Computed values

Formula; Space group; Case; experiment; Method; Remark; Calculated band gap E_g [eV]
GeS; -; 2D sheet, uniaxial strain of +2.4% in the sheet plane, transverse to the shortest primitive vector; -; HSEsol; -; 1.80
ordered ZnS0.6Se0.4; R3m, no. 160; under biaxial strain of +3% in the (10-10) plane; -; GGA-PBE; -; 1.11
ordered Hf0.2Zr0.8O2; I4/m, no. 87; under biaxial strain of -0.75% in the (001) plane; -; HSE06@PBE; -; 5.39
ordered Ga0.75Al0.25P0.75As0.25; Cm, no. 8; -; -; HSE06@PBE; -; 2.16
Pt2CuAl5; Pm; +1.5% biaxial strain in the (010) plane; -; r²SCAN; -; 0.00
lithium tantalum vanadium oxide Li2TaVO6; C2/m, no. 12; -; -; r²SCAN+rVV10; -; 2.01
rock-salt GaN; Fm-3m, no. 225; -; GaN (hexagonal): band gap 3.51 eV (direct, extrapolated to 0 K); GW (G0W0@PBE); -; 1.37
SnSi5Ge6; Pmm2, no. 25; +0.75% strain applied along the [010] axis; -; PBE0@PBE; doubtful: the step to a band edge, which was taken from another method's bands, may not hold here; 1.34